(1̄11) face of monoclinic-phase HfO₂ hydroxylated to 2.3 terminal and 2.3 bridging OH nm⁻² with 2.3 coadsorbed H₂O nm⁻², surface Hf atom (bonded to 6 O; 2.3 Å below the adsorbate-free surface's top heavy atom) beside intact adsorbed hexafluoroacetylacetone (enol), coverage 0.76 per nm² / HSE06 ΔSCF on r2SCAN+rVV10 geometries (remark: its lab check passed, but had no case like this; its calibration, in a metal, may not carry over; at best metastable, as a reacted form is lower; a bond of the surface opens; less sure for a transition metal in a compound) / Hf 4f7/2 core ionization energy (relative to the vacuum level of the surface with no adsorbate, calibrated using one experimental peak): 20.92 eV